{"compound": "AlAsGaSb", "space_group": "Pmm2", "system": "(010) facet, 6.3 Å film", "method": "r2SCAN", "IP [eV]": 4.97}
{"compound": "Cl4SrZn", "space_group": "I4_1/a", "system": "(001) facet, 10.7 Å film", "method": "r2SCAN", "IP [eV]": 7.91}
{"compound": "AuSb2Sn", "space_group": "I-42d", "system": "(110) facet, 9.0 Å film", "method": "HSE06", "IP [eV]": 4.65}
{"compound": "SeTe2Zn3", "space_group": "P6_3mc", "system": "(10-10) facet, 3.6 Å film", "method": "r2SCAN", "IP [eV]": 5.56}
{"compound": "chalcopyrite-ordered As2GaIn", "system": "(110) facet, 8.3 Å film", "method": "PBEsol", "IP [eV]": 4.95}
{"compound": "AlNbO4", "space_group": "C2/c", "system": "(010) facet, 10.1 Å film", "method": "LDA", "IP [eV]": 7.29}
{"compound": "CdPb2S3", "space_group": "Immm", "system": "(001) facet, 6.1 Å film", "method": "MGGAC", "IP [eV]": 4.63}
{"compound": "CsKNaP", "space_group": "P-3m1", "system": "(10-10) facet, 4.5 Å film", "method": "HLE16", "IP [eV]": 1.67}